[HSE06] K adatom defect in free-standing monolayer h-BN (remark: the electrons may not be bound; lacks dispersion, which matters here; not checked against measurements): formation energy for charge state q = 0, with μ_K from body-centered cubic K = 0.83 eV
[RPBE//PBE0-D3(BJ)] gas-phase reaction Nb((CH3)3CN)(N(CH3)2)3 → Nb((CH3)3CN)(N(CH3)2)2 + N(CH3)2 (remark: not checked against measurements): ΔH_rxn at 298 K = 283.5 kJ mol⁻¹
[PBEsol on HSE06 geometries] wurtzite GaN, titanium interstitial defect, charge +3, spin 1/2, about Cs symmetry, nucleus: Ti with 6 N at 1.83 to 2.68 Å and 5 Ga at 2.46 to 2.58 Å, part of the defect and with the most spin: Voronoi spin population of the atom = 0.752 electrons
[r2SCAN] amorphous ternary oxide containing indium and gallium in a mole ratio of 1 to 2, O atom (bonded to 1 In and 2 Ga; 3.21 Å from the defect) at an O vacancy (charge 0; the missing O was bonded to 2 In and 1 Ga; nearest metals Ga at 1.6 Å, In at 1.9 Å, In at 2.4 Å, Ga at 3.0 Å and Ga at 3.4 Å) (remark: such values missed their lab check; a learned potential made the glass): ¹⁷O quadrupole coupling C_Q (eQV_zz/h) = 5.85 MHz, electric field gradient asymmetry parameter = 0.42
[DD-r²SCAN] diamond cubic Si, oxygen–nitrogen complex (Oᵢ–N_Si), most stable geometry for each charge state: lowest eigenvalue of the elastic dipole tensor in charge state 0 (positive for lattice expansion) = -15.0 eV, intermediate principal elastic dipole component, charge 0 (sign convention: positive = expansive) = -5.2 eV, largest eigenvalue of the defect force-dipole tensor at charge 0 (positive when the defect expands the lattice) = 7.1 eV
[harmonic transition-state theory on r²SCAN+rVV10//rev-vdW-DF2] *CNH₂ → *CNH + *H on NbSi₂(10-12) (Si-terminated) (remark: the same calculation in rev-vdW-DF2 missed its lab check on barriers; the surface itself rearranges): log10 of the rate constant of the forward reaction in s⁻¹ at 200 °C = 3.9, log10 of the rate constant of the forward reaction in s⁻¹ at 300 °C = 5.6, log10 of the rate constant of the forward reaction in s⁻¹ at 400 °C = 6.8, log10 of the reverse rate constant in s⁻¹ at 300 °C, per site at unit coverages = 0.3
[LDA] wurtzite GaN alloyed with Gd at 25% of the cation sites, 0 GPa, Ga₃₆Gd₁₂N₄₈ quasirandom supercell, single configuration, one polar domain (remark: not checked against measurements): elastic stiffness coefficient c11 (Voigt notation) = 256 GPa, elastic stiffness coefficient c12 (Voigt notation) = 130 GPa, elastic stiffness coefficient c13 (Voigt notation) = 119 GPa, elastic stiffness coefficient c33 (Voigt notation) = 255 GPa, elastic stiffness coefficient c44 (Voigt notation) = 65 GPa
[RPBE//rev-vdW-DF2] reaction Ti(C6H6)2(g) + 3 Al(CH3)3(g) + 9/2 H2(g) → Al3Ti(s) + 2 C6H6(g) + 9 CH4(g) (remark: this method missed its lab check, putting depositions too far uphill): E_elec(products) − E_elec(reactants) = -8.33 eV, Δ_rG at 200 °C, p_i = 1 bar for every gas = -8.15 eV, Δ_rG at 300 °C, p_i = 1 bar for every gas = -8.28 eV, Δ_rG at 400 °C, p_i = 1 bar for every gas = -8.37 eV
[r2SCAN] zircon (ZrSiO₄), gallium substitutional on zirconium: nearest-neighbour distance d_NN of Ga (neighbour: O), charge +1 = 1.94 angstrom, off-center displacement of Ga (charge state +1) = 0.40 angstrom, nearest-neighbour distance d_NN of Ga (neighbour: O), charge 0 = 1.97 angstrom, off-center displacement of Ga (charge state 0) = 0.26 angstrom, nearest-neighbour distance d_NN of Ga (neighbour: O), charge -3 = 2.28 angstrom, off-center displacement of Ga (charge state -3) = 0.00 angstrom
[r²SCAN on PBEsol geometries] amorphous Ti80Si20, melt-quenched (remark: a learned potential made the glass): D(E_F) = 1.0 states/(eV atom)
[PBE0-D3(BJ)//ωB97X-D3(BJ)] gas-phase reaction HfI4 + cyclo[CH2SiH2CH2SiH2] → Hf(CH2SiH2CH2SiH2I)I3, second reactant: a molecular model of a carbosilane ring of two Si; surface modeled: a low-k organosilicate (remark: not checked against measurements; the new group bends back onto the metal, which a surface may not allow; the bond is only partly broken in the product): heat of reaction ΔH at 298 K = -20.3 kJ mol⁻¹
[HSE06 (partly with r²SCAN force constants) + T-matrix and Boltzmann transport] bromellite (BeO), fluorine interstitial defect, defects of charge -1 at 1×10²⁰ cm⁻³, no scattering by free electrons or holes, mean over crystal directions (remark: the same calculation in r2SCAN missed its lab check on dopants that give free carriers; the defect's scattering is probably a little low): lattice thermal conductivity suppression (1 − κ_L/κ_L,0) at 300 K = 61 %, defect-induced thermal resistivity at 300 K = 4.0 m K/kW
[HSE06 ΔSCF on r²SCAN geometries] amorphous InGaZnO4 (cooled at 3 K/ps), O atom (of a hydroxyl; neighbours Zn at 2.01 Å (which has 4 O), In at 2.28 Å (6 O), In at 2.30 Å (5 O); H at 0.987 Å; 0.99 Å from the defect) at interstitial H (charge +1; as a hydroxyl; nearest metals Zn at 2.4 Å, In at 2.6 Å, In at 2.7 Å, Zn at 2.9 Å and Zn at 3.0 Å) (remark: a learned potential made the glass; without the cell's charged background, about 0.2 eV higher per unit of positive charge): O 1s chemical shift in binding energy, referenced to the average of all O sites in the defect-free film = 1.85 eV
[LDA] erbium-doped HfO₂ in the polar Pca2_1 phase, Er on 12.5% of cation sites with compensating V_O on 3.12% of O sites, at zero stress, one Hf₂₈Er₄O₆₂ SQS realization, spatially uniform switching, roles of polar and spacer layers exchanged (remark: the same calculation in r2SCAN+rVV10 missed its lab check; real films switch at far lower fields): theoretical intrinsic coercivity from the steepest slope of the polarization-reversal path, forward = 8.0 MV/cm, intrinsic coercive field from the maximum slope of the switching path, backward = 4.0 MV/cm
[PW6B95-D3(BJ)//ωB97X-D3(BJ)] precursor complex in the gas-phase ligand metathesis of MoO₂Br₂ with AlH(CH₃)₂ giving MoH(O)₂Br and Al(CH₃)₂Br, spin singlet (remark: not checked against measurements): ΔH(298 K) relative to separated reactants = -87.8 kJ mol⁻¹
[B2GP-PLYP-D3(BJ)//ωB97X-D3(BJ)] the gas-phase ion-pair formation e⁻ + Mo(NtBu)2(NH2)2 → Mo(NtBu)2(NH2)⁺ + NH2⁻ + e⁻ (remark: not checked against measurements): 0 K thermochemical threshold energy = 9.37 eV
[HSE06 on r²SCAN geometries] amorphous ternary oxide containing indium and zinc in a mole ratio of 1 to 2, In atom (neighbours O at 2.06, 2.11, 2.14, 2.17 and 2.20 Å; nearest metal Zn at 2.99 Å; 2.36 Å from the defect) at an O vacancy (charge +2; the missing O was bonded to 3 In and 2 Zn; nearest metals Zn at 2.2 Å, In at 2.4 Å, In at 2.4 Å, Zn at 2.4 Å and In at 2.6 Å) (remark: such values missed their lab check, which had only other elements; a learned potential made the glass): C_Q(¹¹⁵In) = 244 MHz, electric field gradient asymmetry parameter = 0.86
[PBE0-D3(BJ)//ωB97X-D3(BJ)] gas-phase dissociative ionization e⁻ + Ru(CO)3(CNMe) → Ru(CO)2(CNMe)⁺ + CO + 2 e⁻, CNMe: methyl isocyanide (remark: not checked against measurements): 0 K thermochemical threshold energy = 8.38 eV
[HSE06-D3//r²SCAN+rVV10] SiH4 adsorbed on fluorinated β-Ga2O3(010), with 2.9 terminal F and 8.7 bridging F per nm², coverage 0.73 per nm², intact (remark: not checked against measurements; the surface is metastable, as it has a lower form): E_ad (negative values indicate attraction to the surface) = -0.62 eV
[ωB97X-D3(BJ)] gaseous WF4Cl2, name: dichlorotetrafluorotungsten: Hirshfeld charge q(W) = 0.84 e, Hirshfeld charge on each F atom = -0.16 e, Hirshfeld charge on each Cl atom = -0.09 e
[HSE06-D3(BJ)//r²SCAN+rVV10] a-Si₃N₄ slab terminated by NH₂ (4.3 nm⁻²) and NH (4.3 nm⁻²), reaction N-H* + RuCpEt(CO)2 → N-RuEt(CO)2* + CpH (RuCpEt(CO)2 = dicarbonyl(cyclopentadienyl)(ethyl)ruthenium) at a full inhibitor layer of acetylacetone (enol) (bound by Hacac + NH2* → C5H7O2* + NH3; 3.4 per nm²), 1.16 nm² supercell (remark: not checked against measurements; from a constrained structure, not a true saddle; its edge-sharing tetrahedra may be unusually reactive; one patch of a glass that a learned potential made; the slab has a lower form): E_TS relative to the separated reactants = 5.16 eV, reaction barrier from the adsorbed state = 5.82 eV, change in transition-state energy on inhibition, inhibited minus uninhibited, most favourable site on each surface = 4.35 eV
[PBEsol] Al (space group Fm-3m, no. 225), random distribution of Si on the Al sublattice, 2.9 for every 100 atomic sites of the perfect crystal: typical nearest-neighbour Si–Si separation = 4.40 angstrom, typical separation of Si from its nearest Al neighbour = 2.78 angstrom, typical nearest-neighbour Al–Al separation = 2.81 angstrom
[r²SCAN+rVV10] wurtzite AlN alloyed with B at 8.33% of the cation sites, (0001) epitaxial film, biaxial strain of +3%, alloy modelled by one Al₄₄B₄N₄₈ SQS, spatially uniform P reversal passing through hexagonal BN-like layers: c-axis spontaneous polarization, half the polarization change on switching = 125.1 μC/cm², mean anion displacement relative to the cations = 1.065 angstrom, path-averaged effective charge of an anion = -3.04 e
[scalar-relativistic r²SCAN] two-atom system of uncharged Ne and Fe in free space, lowest electronic state found, unrestricted calculation: ⟨S**2⟩ at r = 1 Å = 2.01, ⟨S**2⟩ at r = 1.1 Å = 2.01, ⟨S**2⟩ at r = 1.2 Å = 2.03, ⟨S**2⟩ at r = 1.3 Å = 6.03, ⟨S**2⟩ at r = 1.4 Å = 6.03, ⟨S**2⟩ at r = 1.5 Å = 6.03
[DD-PBE0 on HSE06 geometries] α-Al₂O₃ (space group R-3c, no. 167), carbon substitutional on oxygen, charge -1, spin 1/2, about C2 symmetry, nucleus: O with 4 Al at 1.80 to 2.09 Å, 2.64 Å from the atom with the most spin, mean of 2 alike: isotropic ¹⁷O hyperfine constant A_iso = -1.49 MHz, ¹⁷O dipolar hyperfine coupling T (A∥ = a_iso + 2T) = -1.22 MHz, Voronoi spin population of the atom = 0.005 electrons
[r²SCAN+rVV10] Ag_3/TiN(100) (clean surface), lowest-energy isomer identified, without surface reaction (remark: this method missed its lab check): energy gain per atom on clustering of isolated adatoms (positive if clustering is favorable) = 0.42 eV, single-atom removal energy, referenced to an isolated adatom on the surface = 0.86 eV, energy per atom relative to the bulk metal = 1.18 eV, E_b = (E_slab + n E_atom − E_cluster/slab)/n = 1.99 eV
[CCSD(T)//ωB97X-D3(BJ)] the gas-phase oxidative addition W(CO)5 + H2O → WH(OH)(CO)5 (remark: the same calculation in ωB97M-V missed its lab check on transition metals' reaction enthalpies): heat of reaction ΔH at 298 K = -23.0 kJ mol⁻¹
[HISS] baddeleyite-type HfO₂, ruthenium substitutional on hafnium, N↑ − N↓ equivalent to 0 μB at q = -2 and 1 μB at q = -3 (remark: a lower electronic state was found; one charge is never the lowest (negative U); the carrier changes its orbital on the way; one vibration describes it poorly; the host also self-traps holes; from an extrapolated curve; such barriers missed their lab check, and real ones can be far lower): Marcus barrier for hole capture in charge state -3 = 1.48 eV
[r²SCAN+rVV10//rev-vdW-DF2] an adlayer of atomic C on Si-terminated MnP-type RhSi(011) (axes b < a < c), 1.58 nm² cell (remark: not checked against measurements; the surface itself rearranges): average formation energy per adsorbed species at 10.1 per square nanometre, relative to CH₄ and H₂ in the gas phase = 3.23 eV
[r²SCAN+rVV10//rev-vdW-DF2] cyclo[CH(SiI)CHCHCHCH]* → cyclo[CH(Si)CHCHCHCH]* + I* on Co/Si-terminated CoSi(100) (remark: not checked against measurements; the slab's lower magnetic state isn't used): ΔE_r (each adsorbed species calculated separately) = 0.34 eV
[vdW-DF2] Mo(NMe2)4 adsorbed on bare Ru(0001), coverage 0.99 per nm², intact: minimum Mo-Ru distance between adsorbate Mo and surface Ru = 2.67 angstrom
[RPBE//r²SCAN+rVV10] clean Ge(001)-2×1, reaction N (adatom) + Ge (top layer) → N (top layer) + Ge (adatom) (an adatom's exchange into the top layer), 2.56 nm² cell (remark: not checked against measurements): reaction energy = -0.12 eV